Computed values

Crystal & Symmetry & Case & Theory & Result \\
\hline
CrSnO$_{4}$ & Cmmm, no. 65 & - & GGA-PBEsol & largest spin moment on one atom 1.818 μB \\
Sr$_{5}$CaAg$_{4}$Zn$_{2}$ & C2/m, no. 12 & at a pressure of 2 GPa & SevenNet-0 (machine-learned potential) & lowest optical phonon at the zone centre (negative if imaginary) 32.67 cm⁻¹ \\